Simulation summary

At the HSE06+SOC level, CB electrons in Heusler Ru₂TiSn shows a Seebeck coefficient S at T = 900 K and doping concentration 1e+18 cm⁻³ of 232 μV/K, a Seebeck coefficient S at T = 900 K and doping concentration 1e+19 cm⁻³ of -91 μV/K, a Seebeck coefficient S at T = 900 K and doping concentration 1e+20 cm⁻³ of -426 μV/K and a Seebeck coefficient S at T = 900 K and doping concentration 1e+21 cm⁻³ of -244 μV/K.
According to HSE06+SOC, CB electrons in YIr₄B₄ in P4₂/n, #86 has a Seebeck coefficient S at T = 900 K and doping concentration 1e+18 cm⁻³ of 14 μV/K, a Seebeck coefficient S at T = 900 K and doping concentration 1e+19 cm⁻³ of 14 μV/K, a Seebeck coefficient S at T = 900 K and doping concentration 1e+20 cm⁻³ of 14 μV/K and a Seebeck coefficient S at T = 900 K and doping concentration 1e+21 cm⁻³ of 13 μV/K.
According to r2SCAN+SOC, CB electrons in AuScSnTe₃ in P2₁/m, #11 (remark: The undoped crystal's own electrons and holes change the coefficient by 10 μV/K or more up to 10¹⁸ per cm³ at 300 K, up to 10¹⁹ at 600 K and up to 10²⁰ at 900 K, and the second set's often at heavier doping and lower temperature too. Those values, of which some even have their sign reversed, hang on the gap, and on giving electrons and holes the same relaxation time. r2SCAN usually makes a gap too narrow. HSE06 gives these bands a gap of 0.54 eV) has a Seebeck coefficient S at T = 900 K and doping concentration 1e+18 cm⁻³ of 45 μV/K, a Seebeck coefficient S at T = 900 K and doping concentration 1e+19 cm⁻³ of 3 μV/K, a Seebeck coefficient S at T = 900 K and doping concentration 1e+20 cm⁻³ of -209 μV/K and a Seebeck coefficient S at T = 900 K and doping concentration 1e+21 cm⁻³ of -120 μV/K.
At the HSE06+SOC level, p-type carriers in Na₃AlF₆ (sodium hexafluoroaluminate) in Immm, #71 shows a Seebeck coefficient S at T = 900 K and doping concentration 1e+18 cm⁻³ of 898 μV/K, a Seebeck coefficient S at T = 900 K and doping concentration 1e+19 cm⁻³ of 699 μV/K, a Seebeck coefficient S at T = 900 K and doping concentration 1e+20 cm⁻³ of 501 μV/K and a Seebeck coefficient S at T = 900 K and doping concentration 1e+21 cm⁻³ of 302 μV/K.
At the HSE06+SOC level, CB electrons in BiB₄O₆(OH)₃ in P1̄, #2 (remark: The electrons are so heavy that they may hop rather than move in bands, which the calculation assumes) shows a Seebeck coefficient S at T = 900 K and doping concentration 1e+18 cm⁻³ of -752 μV/K, a Seebeck coefficient S at T = 900 K and doping concentration 1e+19 cm⁻³ of -554 μV/K, a Seebeck coefficient S at T = 900 K and doping concentration 1e+20 cm⁻³ of -355 μV/K and a Seebeck coefficient S at T = 900 K and doping concentration 1e+21 cm⁻³ of -151 μV/K.
At the r2SCAN+SOC level, p-type carriers in α-lanthanum sulfide (remark: The undoped crystal's own electrons and holes change the coefficient by 10 μV/K or more up to 10¹⁸ per cm³ at 900 K, and the second set's often at heavier doping and lower temperature too. Those values hang on the gap, and on giving electrons and holes the same relaxation time. r2SCAN usually makes a gap too narrow. HSE06 gives these bands a gap of 1.68 eV) shows a Seebeck coefficient S at T = 900 K and doping concentration 1e+18 cm⁻³ of 748 μV/K, a Seebeck coefficient S at T = 900 K and doping concentration 1e+19 cm⁻³ of 564 μV/K, a Seebeck coefficient S at T = 900 K and doping concentration 1e+20 cm⁻³ of 367 μV/K and a Seebeck coefficient S at T = 900 K and doping concentration 1e+21 cm⁻³ of 174 μV/K.
According to r2SCAN+SOC, electrons in trigonal Te in P3121 (remark: The undoped crystal's own electrons and holes change the coefficient by 10 μV/K or more up to 10¹⁹ per cm³ at 600 K and up to 10²⁰ at 900 K, and the second set's often at heavier doping and lower temperature too. Those values, of which some even have their sign reversed, hang on the gap, and on giving electrons and holes the same relaxation time. r2SCAN usually makes a gap too narrow. HSE06 gives these bands a gap of 0.37 eV) has a Seebeck coefficient S at T = 900 K and doping concentration 1e+18 cm⁻³ of 48 μV/K, a Seebeck coefficient S at T = 900 K and doping concentration 1e+19 cm⁻³ of -61 μV/K, a Seebeck coefficient S at T = 900 K and doping concentration 1e+20 cm⁻³ of -271 μV/K and a Seebeck coefficient S at T = 900 K and doping concentration 1e+21 cm⁻³ of -174 μV/K.
At the r2SCAN+SOC level, CB electrons in hexagonal tungsten trioxide in P6/mmm, #191 (remark: The undoped crystal's own electrons and holes change the coefficient by 10 μV/K or more up to 10¹⁸ per cm³ at 900 K, and the second set's often at heavier doping and lower temperature too. Those values hang on the gap, and on giving electrons and holes the same relaxation time. r2SCAN usually makes a gap too narrow. HSE06 gives these bands a gap of 1.68 eV) shows a Seebeck coefficient S at T = 900 K and doping concentration 1e+18 cm⁻³ of -492 μV/K, a Seebeck coefficient S at T = 900 K and doping concentration 1e+19 cm⁻³ of -444 μV/K, a Seebeck coefficient S at T = 900 K and doping concentration 1e+20 cm⁻³ of -253 μV/K and a Seebeck coefficient S at T = 900 K and doping concentration 1e+21 cm⁻³ of -74 μV/K.
According to r2SCAN+SOC, CB electrons in ZnBeS₂ in Pna2₁, #33 has a Seebeck coefficient S at T = 900 K and doping concentration 1e+18 cm⁻³ of -744 μV/K, a Seebeck coefficient S at T = 900 K and doping concentration 1e+19 cm⁻³ of -546 μV/K, a Seebeck coefficient S at T = 900 K and doping concentration 1e+20 cm⁻³ of -349 μV/K and a Seebeck coefficient S at T = 900 K and doping concentration 1e+21 cm⁻³ of -163 μV/K.
At the HSE06+SOC level, electrons in C6H3CsN2O6 in P-1 shows a Seebeck coefficient S at T = 900 K and doping concentration 1e+18 cm⁻³ of -727 μV/K, a Seebeck coefficient S at T = 900 K and doping concentration 1e+19 cm⁻³ of -528 μV/K, a Seebeck coefficient S at T = 900 K and doping concentration 1e+20 cm⁻³ of -329 μV/K and a Seebeck coefficient S at T = 900 K and doping concentration 1e+21 cm⁻³ of -119 μV/K.
At the r2SCAN+SOC level, electrons in Ag2HgSnS4 in Pmn21 (remark: The undoped crystal's own electrons and holes change the coefficient by 10 μV/K or more up to 10¹⁸ per cm³ at 600 K and up to 10¹⁹ at 900 K, and the second set's often at heavier doping and lower temperature too. Those values hang on the gap, and on giving electrons and holes the same relaxation time. r2SCAN usually makes a gap too narrow. HSE06 gives these bands a gap of 1.04 eV) shows a Seebeck coefficient S at T = 900 K and doping concentration 1e+18 cm⁻³ of -194 μV/K, a Seebeck coefficient S at T = 900 K and doping concentration 1e+19 cm⁻³ of -173 μV/K and a Seebeck coefficient S at T = 900 K and doping concentration 1e+20 cm⁻³ of -72 μV/K.
At the r2SCAN+SOC level, CB electrons in ZnTa₂O₆ (zinc tantalate) in Imm2, #44 shows a Seebeck coefficient S at T = 900 K and doping concentration 1e+18 cm⁻³ of -742 μV/K, a Seebeck coefficient S at T = 900 K and doping concentration 1e+19 cm⁻³ of -544 μV/K, a Seebeck coefficient S at T = 900 K and doping concentration 1e+20 cm⁻³ of -347 μV/K and a Seebeck coefficient S at T = 900 K and doping concentration 1e+21 cm⁻³ of -156 μV/K.
According to r2SCAN+SOC, p-type carriers in CaZrO₃ (calcium zirconate) in R3c, #161 has a Seebeck coefficient S at T = 900 K and doping concentration 1e+18 cm⁻³ of 910 μV/K, a Seebeck coefficient S at T = 900 K and doping concentration 1e+19 cm⁻³ of 712 μV/K, a Seebeck coefficient S at T = 900 K and doping concentration 1e+20 cm⁻³ of 514 μV/K and a Seebeck coefficient S at T = 900 K and doping concentration 1e+21 cm⁻³ of 316 μV/K.
According to HSE06+SOC, p-type carriers in K₂AgSb in Cmcm, #63 has a Seebeck coefficient S at T = 900 K and doping concentration 1e+18 cm⁻³ of 805 μV/K, a Seebeck coefficient S at T = 900 K and doping concentration 1e+19 cm⁻³ of 606 μV/K, a Seebeck coefficient S at T = 900 K and doping concentration 1e+20 cm⁻³ of 409 μV/K and a Seebeck coefficient S at T = 900 K and doping concentration 1e+21 cm⁻³ of 216 μV/K.
At the r2SCAN+SOC level, CB electrons in CdZn₂Te₃ in Cc, #9 shows a Seebeck coefficient S at T = 900 K and doping concentration 1e+18 cm⁻³ of -362 μV/K, a Seebeck coefficient S at T = 900 K and doping concentration 1e+19 cm⁻³ of -183 μV/K and a Seebeck coefficient S at T = 900 K and doping concentration 1e+20 cm⁻³ of -107 μV/K.
According to r2SCAN+SOC, CB electrons in SrBe₃O₄ in P6̄2c, #190 has a Seebeck coefficient S at T = 900 K and doping concentration 1e+18 cm⁻³ of -551 μV/K, a Seebeck coefficient S at T = 900 K and doping concentration 1e+19 cm⁻³ of -354 μV/K and a Seebeck coefficient S at T = 900 K and doping concentration 1e+20 cm⁻³ of -171 μV/K.
At the HSE06+SOC level, p-type carriers in monoclinic barium bismuthate in C2/m, #12 shows a Seebeck coefficient S at T = 900 K and doping concentration 1e+18 cm⁻³ of -51 μV/K, a Seebeck coefficient S at T = 900 K and doping concentration 1e+19 cm⁻³ of 358 μV/K, a Seebeck coefficient S at T = 900 K and doping concentration 1e+20 cm⁻³ of 324 μV/K and a Seebeck coefficient S at T = 900 K and doping concentration 1e+21 cm⁻³ of 128 μV/K.
At the r2SCAN+SOC level, electrons in Ba7Bi4O in C2/m (remark: The undoped crystal's own electrons and holes change the coefficient by 10 μV/K or more up to 10¹⁸ per cm³ at 900 K, and the second set's often at heavier doping and lower temperature too. Those values hang on the gap, and on giving electrons and holes the same relaxation time. r2SCAN usually makes a gap too narrow. HSE06 gives these bands a gap of 1.09 eV) shows a Seebeck coefficient S at T = 900 K and doping concentration 1e+18 cm⁻³ of -490 μV/K, a Seebeck coefficient S at T = 900 K and doping concentration 1e+19 cm⁻³ of -499 μV/K, a Seebeck coefficient S at T = 900 K and doping concentration 1e+20 cm⁻³ of -310 μV/K and a Seebeck coefficient S at T = 900 K and doping concentration 1e+21 cm⁻³ of -114 μV/K.
According to HSE06+SOC, holes in monoclinic NaSbS2 in C2/c has a Seebeck coefficient S at T = 900 K and doping concentration 1e+18 cm⁻³ of 544 μV/K, a Seebeck coefficient S at T = 900 K and doping concentration 1e+19 cm⁻³ of 348 μV/K, a Seebeck coefficient S at T = 900 K and doping concentration 1e+20 cm⁻³ of 172 μV/K and a Seebeck coefficient S at T = 900 K and doping concentration 1e+21 cm⁻³ of 83 μV/K.
According to HSE06+SOC, CB electrons in Sn₃GeTe₄ in R3m, #160 has a Seebeck coefficient S at T = 900 K and doping concentration 1e+18 cm⁻³ of 80 μV/K, a Seebeck coefficient S at T = 900 K and doping concentration 1e+19 cm⁻³ of -102 μV/K, a Seebeck coefficient S at T = 900 K and doping concentration 1e+20 cm⁻³ of -215 μV/K and a Seebeck coefficient S at T = 900 K and doping concentration 1e+21 cm⁻³ of -132 μV/K.
At the HSE06+SOC level, CB electrons in KPO₃NH₃ (monopotassium phosphoramidate) in P2₁/c, #14 shows a Seebeck coefficient S at T = 900 K and doping concentration 1e+18 cm⁻³ of -562 μV/K, a Seebeck coefficient S at T = 900 K and doping concentration 1e+19 cm⁻³ of -365 μV/K and a Seebeck coefficient S at T = 900 K and doping concentration 1e+20 cm⁻³ of -179 μV/K.
According to HSE06+SOC, electrons in Cu2GaAlTe4 in I-4 has a Seebeck coefficient S at T = 900 K and doping concentration 1e+18 cm⁻³ of -602 μV/K, a Seebeck coefficient S at T = 900 K and doping concentration 1e+19 cm⁻³ of -406 μV/K, a Seebeck coefficient S at T = 900 K and doping concentration 1e+20 cm⁻³ of -226 μV/K and a Seebeck coefficient S at T = 900 K and doping concentration 1e+21 cm⁻³ of -94 μV/K.
At the HSE06+SOC level, CB electrons in NaZnZr₂F₁₁ in C2/m, #12 (remark: The electrons are so heavy that they may hop rather than move in bands, which the calculation assumes) shows a Seebeck coefficient S at T = 900 K and doping concentration 1e+18 cm⁻³ of -802 μV/K, a Seebeck coefficient S at T = 900 K and doping concentration 1e+19 cm⁻³ of -604 μV/K, a Seebeck coefficient S at T = 900 K and doping concentration 1e+20 cm⁻³ of -405 μV/K and a Seebeck coefficient S at T = 900 K and doping concentration 1e+21 cm⁻³ of -199 μV/K.
According to r2SCAN+SOC, CB electrons in MgHgCd₂S₄ in I4̄2m, #121 has a Seebeck coefficient S at T = 900 K and doping concentration 1e+18 cm⁻³ of -429 μV/K, a Seebeck coefficient S at T = 900 K and doping concentration 1e+19 cm⁻³ of -238 μV/K and a Seebeck coefficient S at T = 900 K and doping concentration 1e+20 cm⁻³ of -89 μV/K.
At the r2SCAN+SOC level, p-type carriers in YNbO₄ (yttrium niobate) in P2/c, #13 shows a Seebeck coefficient S at T = 900 K and doping concentration 1e+18 cm⁻³ of 808 μV/K, a Seebeck coefficient S at T = 900 K and doping concentration 1e+19 cm⁻³ of 610 μV/K, a Seebeck coefficient S at T = 900 K and doping concentration 1e+20 cm⁻³ of 414 μV/K and a Seebeck coefficient S at T = 900 K and doping concentration 1e+21 cm⁻³ of 234 μV/K.
At the HSE06 level, CB electrons in TmRh₃C in Pm3̄m, #221 shows a Seebeck coefficient S at T = 900 K and doping concentration 1e+18 cm⁻³ of 9 μV/K, a Seebeck coefficient S at T = 900 K and doping concentration 1e+19 cm⁻³ of 8 μV/K, a Seebeck coefficient S at T = 900 K and doping concentration 1e+20 cm⁻³ of 3 μV/K and a Seebeck coefficient S at T = 900 K and doping concentration 1e+21 cm⁻³ of -28 μV/K.
At the HSE06+SOC level, CB electrons in Ag₂MgSnTe₄ in I4̄2m, #121 shows a Seebeck coefficient S at T = 900 K and doping concentration 1e+18 cm⁻³ of -376 μV/K, a Seebeck coefficient S at T = 900 K and doping concentration 1e+19 cm⁻³ of -318 μV/K, a Seebeck coefficient S at T = 900 K and doping concentration 1e+20 cm⁻³ of -179 μV/K and a Seebeck coefficient S at T = 900 K and doping concentration 1e+21 cm⁻³ of -75 μV/K.
At the HSE06+SOC level, p-type carriers in GeSi₃ in P4̄m2, #115 shows a Seebeck coefficient S at T = 900 K and doping concentration 1e+18 cm⁻³ of 581 μV/K, a Seebeck coefficient S at T = 900 K and doping concentration 1e+19 cm⁻³ of 441 μV/K, a Seebeck coefficient S at T = 900 K and doping concentration 1e+20 cm⁻³ of 251 μV/K and a Seebeck coefficient S at T = 900 K and doping concentration 1e+21 cm⁻³ of 93 μV/K.
At the r2SCAN+SOC level, p-type carriers in MgCd₂O₃ in Cc, #9 (remark: The undoped crystal's own electrons and holes change the coefficient by 10 μV/K or more up to 10¹⁸ per cm³ at 900 K, and the second set's often at heavier doping and lower temperature too. Those values hang on the gap, and on giving electrons and holes the same relaxation time. r2SCAN usually makes a gap too narrow. HSE06 gives these bands a gap of 2.01 eV) shows a Seebeck coefficient S at T = 900 K and doping concentration 1e+18 cm⁻³ of 317 μV/K, a Seebeck coefficient S at T = 900 K and doping concentration 1e+19 cm⁻³ of 640 μV/K, a Seebeck coefficient S at T = 900 K and doping concentration 1e+20 cm⁻³ of 451 μV/K and a Seebeck coefficient S at T = 900 K and doping concentration 1e+21 cm⁻³ of 256 μV/K.
According to r2SCAN+SOC, holes in CuIn2PSe2 in I-4m2 (remark: The undoped crystal's own electrons and holes change the coefficient by 10 μV/K or more up to 10¹⁹ per cm³ at 300 K, up to 10¹⁹ at 600 K and up to 10²⁰ at 900 K, and the second set's often at heavier doping and lower temperature too. Those values, of which some even have their sign reversed, hang on the gap, and on giving electrons and holes the same relaxation time. r2SCAN usually makes a gap too narrow. HSE06 gives these bands a gap of 0.77 eV) has a Seebeck coefficient S at T = 900 K and doping concentration 1e+18 cm⁻³ of -80 μV/K, a Seebeck coefficient S at T = 900 K and doping concentration 1e+19 cm⁻³ of -27 μV/K, a Seebeck coefficient S at T = 900 K and doping concentration 1e+20 cm⁻³ of 266 μV/K and a Seebeck coefficient S at T = 900 K and doping concentration 1e+21 cm⁻³ of 160 μV/K.
According to HSE06+SOC, p-type carriers in InSbTe₃ in P2₁/m, #11 has a Seebeck coefficient S at T = 900 K and doping concentration 1e+18 cm⁻³ of -45 μV/K, a Seebeck coefficient S at T = 900 K and doping concentration 1e+19 cm⁻³ of -41 μV/K, a Seebeck coefficient S at T = 900 K and doping concentration 1e+20 cm⁻³ of 0 μV/K and a Seebeck coefficient S at T = 900 K and doping concentration 1e+21 cm⁻³ of 84 μV/K.
According to r2SCAN+SOC, p-type carriers in BaSrCu₂S₂F₂ in P4mm, #99 has a Seebeck coefficient S at T = 900 K and doping concentration 1e+18 cm⁻³ of 749 μV/K, a Seebeck coefficient S at T = 900 K and doping concentration 1e+19 cm⁻³ of 551 μV/K, a Seebeck coefficient S at T = 900 K and doping concentration 1e+20 cm⁻³ of 353 μV/K and a Seebeck coefficient S at T = 900 K and doping concentration 1e+21 cm⁻³ of 157 μV/K.